Computed values

r2SCAN run on Pd5MgLaP2 (P4/mmm) finished: L* (CIELAB colour) = 80, CIELAB red-green coordinate a* = 1, color parameter b* = 5, colour coordinate C* (CIELAB) = 5
r2SCAN+rVV10 shifted to the HSE06 gap run on MgInNpCl6 (P-31c) finished: direct-transition absorption onset at α = 1 × 10⁴ cm⁻¹ = 4.86 eV, computed optical absorption onset relative to Eg = 1.03 eV, direct-transition absorption onset at α = 10 × 10⁴ cm⁻¹ = 4.99 eV, direct absorption coefficient at 589 nm = 0.00 per μm, photovoltaic efficiency limit of a 0.5 μm film from direct optical transitions = 0.0 %
r2SCAN run on Ca8SrBa4 (R-3m) (remark: metallic, and in good metals electrons carry most of the heat) finished: K/G = 1.80, longitudinal sound velocity = 3.07 km s⁻¹, shear sound velocity = 1.74 km s⁻¹, average sound velocity = 1.93 km s⁻¹, Debye temperature = 156 K, minimum phonon thermal conductivity = 0.27 W/mK
r2SCAN run on Ga2PtPd (P21) finished: ε′(633 nm) = 8.6, imaginary dielectric function ε2(633 nm) = 22
r2SCAN run on In15Sc4Y (P4/mmm) finished: formation enthalpy = -0.42 eV per atom
r2SCAN+rVV10 run on C10H16N2S4 (P-1) finished: second-order elastic constant C44 = 2.7 GPa, second-order elastic constant C55 = 4.3 GPa, second-order elastic constant C66 = 9.4 GPa, second-order elastic constant C14 = 2.5 GPa, second-order elastic constant C15 = -1.6 GPa, second-order elastic constant C16 = -2.6 GPa
r2SCAN + SOC run on ScY3Se6 (R-3) finished: SOC-corrected r2SCAN band gap = 2.27 eV
r2SCAN run on Sn2PtPdBa (P4/nmm) finished: bare Drude plasma energy = 4.06 eV, minimum unscreened plasma energy over polarizations = 2.92 eV, lowest plasmon energy = 11.37 eV, plasmonic FOM (−Re ε/Im ε) at 633 nm = 0.85, solar-weighted absorptance of an optically thick sample = 38 %, light transmittance τv of a 10 nm layer = 41 %
r2SCAN run on In2Ca3 (P42/mnm) finished: volume magnetization μ0M = 0.032 T, DOS spin polarization at EF = 35 %
r2SCAN run on HoNiAl2 (Cmcm) finished: shortest Ni–Al distance = 2.44 Å, shortest Ho–Ni distance = 2.80 Å
r2SCAN+rVV10 run on SbTe2 (P-3m1) finished: average Bader charge of Sb = 0.58 e, average Bader charge of Te = -0.29 e
r2SCAN+rVV10 run on AuPSe4 (P-1) finished: 5d orbital population per Au atom (occupied states) = 9.3, VBM-referenced center of mass of the occupied Au 5d partial DOS = -4.58 eV, 3p orbital population per P atom (occupied states) = 2.9, 4p orbital population per Se atom (occupied states) = 4.3, VBM-referenced center of mass of the occupied Se 4p partial DOS = -2.75 eV
r2SCAN run on Zr2Pr2O7 pyrochlore finished: average Bader charge of Pr = 2.25 e, average Bader charge of Zr = 2.69 e, average Bader charge of O = -1.41 e
HSE06 run on Cs2SnVCl6 (Fm-3m) finished: computed band gap = 3.47 eV
r2SCAN run on Ga3Y5 (C2/m) finished: average Bader charge of Y = 1.33 e, average Bader charge of Ga = -2.21 e
r2SCAN run on Ga3PdNa3O8 (R-3m) finished: average Bader charge of Na = 0.87 e, average Bader charge of Pd = 1.41 e, average Bader charge of Ga = 1.96 e, average Bader charge of O = -1.24 e
r2SCAN shifted to the HSE06 gap run on YEuSi4N7 (P63mc) finished: static index of refraction (electronic only) = 2.11, optical dielectric constant = 4.47, real part of the complex refractive index at 589 nm = 2.17, long-wavelength birefringence = 0.013, birefringence (λ = 589 nm) = 0.020, Abbe value = 22
r2SCAN run on Sn4In2Ir4Ca (I-42m) finished: 5d orbital population per Ir atom (occupied states) = 8.2, occupied Ir 5d band center relative to the Fermi level = -2.63 eV, 5s orbital population per In atom (occupied states) = 1.2, occupied In 5s band center relative to the Fermi level = -5.61 eV, 5p orbital population per In atom (occupied states) = 2.1, occupied In 5p band center relative to the Fermi level = -3.33 eV
r2SCAN+rVV10 run on Y3Bi2Te (P-3m1) finished: DOS(EF) = 0.30 per eV per atom
r2SCAN+rVV10 run on KGeBrF2 (P21/m) finished: 4p orbital population per Br atom (occupied states) = 5.5, VBM-referenced center of mass of the occupied Br 4p partial DOS = -1.51 eV, 2p orbital population per F atom (occupied states) = 5.6, VBM-referenced center of mass of the occupied F 2p partial DOS = -4.07 eV
r2SCAN run on Au2NaCs2 (C2/c) finished: L* (CIELAB colour) = 55, CIELAB red-green coordinate a* = 9, color parameter b* = 0.00, colour coordinate C* (CIELAB) = 9
r2SCAN run on Zn4CuPt3Ba2 (P-4m2) finished: L* (CIELAB colour) = 78, CIELAB red-green coordinate a* = 4, color parameter b* = 4, colour coordinate C* (CIELAB) = 5
r2SCAN+rVV10 run on ZrMgNa2Te4 (P2/m) finished: electron effective mass me* along the b direction = 0.17 m₀, electron effective mass along a direction 2° from [101] = 0.83 m₀, [10−1]-direction electron mass = 7.5 m₀
r2SCAN+rVV10 run on BeZnTe2 (I-42d) finished: Zn-site Vzz = 0.68 ×10²¹ V/m², electric field gradient asymmetry η at the zinc nucleus = 0.00, magnitude of the Zn quadrupole coupling constant = 2.02 MHz, highest Zn NQR frequency = 0.605 MHz, Be-site Vzz = -0.023 ×10²¹ V/m², electric field gradient asymmetry η at the beryllium nucleus = 0.00
r2SCAN+rVV10 run on Sn2SrBa2Sb4 (C2/m) finished: mean interband ε″ (800–2500 nm) = 17
r2SCAN run on Sn2Ga2Ca3SiO12 (I41/acd) finished: electron effective mass for density of states calculations = 0.38 m₀, conduction-band effective DOS at 300 K = 5.8e+18 per cm³, energy separation to the next conduction band = 1.74 eV, hole eff. mass = 3.4 m₀, hole density-of-states effective mass = 4.0 m₀, effective density of states in the valence band at 300 K = 2e+20 per cm³
r2SCAN run on AlRuNb6 (Pm-3) finished: C_abs/V of a small sphere in water (400–700 nm) = 10 μm²/μm³, C_abs/V of a small sphere in water (700–1350 nm) = 2.4 μm²/μm³
r2SCAN+U shifted to the HSE06 gap run on FeCr2V3P6O24 (P1) finished: static index of refraction (electronic only) = 1.84, optical dielectric constant = 3.38, real part of the complex refractive index at 589 nm = 1.91, long-wavelength birefringence = 0.076, birefringence (λ = 589 nm) = 0.075, direct-transition absorption onset at α = 1 × 10⁴ cm⁻¹ = 2.42 eV
r2SCAN run on PtSiS (Pca21) finished: hole effective mass along [010] = 0.38 m₀, hole effective mass along a = 0.42 m₀, hole effective mass along the c axis = 0.72 m₀
r2SCAN+rVV10 run on Sr2BaGe3S9 (P-1) finished: second-order elastic constant C24 = -7.3 GPa, second-order elastic constant C25 = 3.0 GPa, second-order elastic constant C26 = 5.9 GPa, second-order elastic constant C34 = -6.3 GPa, second-order elastic constant C35 = 7.0 GPa, second-order elastic constant C36 = 1.4 GPa
r2SCAN run on In4Ni4Y3 (Immm) finished: formation enthalpy = -0.42 eV per atom
r2SCAN run on Ti5Si2C3 MAX phase finished: plasma energy ħω_p = 4.03 eV, Fermi velocity vF (rms) = 5.41 ×10⁵ m/s, λ × ρ0 = 18.0 ×10⁻¹⁶ Ω m², smallest principal plasma frequency = 2.46 eV, largest principal value of ωp = 4.61 eV, ρλ product along the best axis = 13.8 ×10⁻¹⁶ Ω m²